First-principles data

At the r²SCAN+rVV10 level, a surface O atom (bonded to Zn, In and Ga; 2.3 Å below the adsorbate-free surface's top heavy atom) beside intact adsorbed SiMe3(NHSiMe3) on bare a-InGaZnO₄ (coverage 0.86 per nm²) (remark: one small patch, and a learned potential made the glass; a bond of the surface opens) shows an internuclear distance of the oxygen-zinc bond of 1.98 Å, an internuclear distance of the oxygen-indium bond of 2.07 Å and an internuclear distance of the oxygen-gallium bond of 2.09 Å.